Computed values

Ag5La4Ba (P4/mmm)
functional: r2SCAN meta-GGA
minimum La–Ag interatomic distance: 3.22 Å
minimum Ba–Ag interatomic distance: 3.58 Å